Calculated properties

RbPt2S3 (space group R-3m)
functional: r²SCAN
electron DOS effective mass: 1.4 m0
conduction band effective density of states Nc at room temperature: 4e+19 cm^-3
gap to the next-higher conduction band: 0.48 eV
hole effective mass: 1.8 m0
m*_DOS,h: 7.3 m0
valence-band effective DOS at room temperature: 5e+20 cm^-3

Al5PtV6 (space group Immm)
functional: r²SCAN
Pt–Al nearest-neighbor distance: 2.54 Å
dNN(V–V): 2.64 Å
V–Al nearest-neighbor distance: 2.67 Å

TlHP2O6 (space group P-1)
functional: r²SCAN
effective mass of holes at 6° to the b-axis: 1.7 m0
mh* (6° from a): 2.8 m0
effective mass of holes at 4° to the ab-plane normal: 19 m0

ReTe2 (space group P-1)
functional: HSE
calculated Eg: 0.89 eV

Zn5PdSr2 (space group Cmcm)
functional: r²SCAN
interband contribution to ε2 at 0.5 eV: 98
interband contribution to ε2 at 0.75 eV: 69
interband contribution to ε2 at 1 eV: 52
interband contribution to ε2 at 1.25 eV: 37
interband contribution to ε2 at 1.5 eV: 26
interband contribution to ε2 at 2 eV: 16

Ta4CaO11 (space group P6_322)
functional: r²SCAN
hole effective mass in the ab plane: 2.5 m0
effective hole mass along the crystallographic c axis: 7.6 m0

FeCuI2Cl2 (space group C2)
functional: r²SCAN+U+rVV10
formation energy per atom: -0.56 eV atom⁻¹

ZnNi3Ca2 (space group P6_3/mmc)
functional: r²SCAN
average QTAIM atomic volume of Ca: 13.0 Å^3
average QTAIM atomic volume of Ni: 17.7 Å^3
average QTAIM atomic volume of Zn: 16.7 Å^3